Crystal  Symmetry  Case  Theory  Remark  Result
InGaTe2  P-6m2  -  PBE+D3(BJ)  -  volume 32.4 Å³ per atom
GeSi5  #36  -  GFN1-xTB (tight binding)  -  volume 24.0 Å³ per atom
In4BP5  #8  +1% biaxial strain in the (001) plane  GGA-PBE  -  energy relative to the unstrained cell 1.568 meV/atom; mean in-plane stress, positive in tension 1.135 GPa
PdNiSi2  Pmn21  -3.6% biaxial strain in the (010) plane  GGA-PBEsol  doubtful  energy relative to the unstrained cell 26.97 meV/atom
LaAl3O6  #156  -  MACE-MPA-0 (machine-learned potential)  without LO-TO splitting  highest zone-center phonon 780 cm⁻¹
Ge7C  Amm2  -  SevenNet-l3i5 (machine-learned potential)  -  bulk modulus 64 GPa
Mn2GeMoO7  #8  -3% biaxial strain in the (001) plane  GGA-PBEsol  -  longest distance from Ge to its first shell of neighbours 1.784 Å; strain normal to the (001) plane 3.383 %
GaAlO3  #31  -1% biaxial strain in the (001) plane  GGA-PBEsol  -  longest distance from Al to its first shell of neighbours 1.804 Å; strain normal to the (001) plane -0.032 %
AlNbO4  Imm2  +2% biaxial strain in the (001) plane  DFT-LDA  doubtful  hole mass (harmonic mean over directions) 3.284 m_e
CdZn3Se2Te2  #115  -  HSE06@PBE  -  calculated smallest direct gap 1.497 eV
LaOs3Si2  #191  +2% uniaxial strain along [11-20]  GGA-PBEsol  -  uniaxial stress, positive in tension 3.006 GPa
murdochite-type Ni6MnO8  #225  -  r²SCAN  not the ground state  formation energy -1.29 eV per atom
PbGeC2  P-4m2  -2% uniaxial strain along [110]  GGA-PBEsol  -  calculated band gap 0.39 eV
Ca2Mg4PBi3  P3m1  -  PET-OMAD-S (machine-learned potential)  -  elastic constant C44 29.32 GPa; Poisson's ratio (Hill average) 0.241; longitudinal speed of sound in a polycrystal 3.736 km/s; transverse speed of sound in a polycrystal 2.182 km/s; elastic Debye temperature 239.5 K
NbMoCo6  #123  -  GGA-PBEsol  -  magnetic moment 0.04 μB per atom
Mn6AgZnN2  #123  -  WC  -  density of states within about 0.2 eV of the Fermi level 0.796 states/eV per atom; spin polarisation near the Fermi level -22.97 %; largest spin moment on one atom 2.779 μB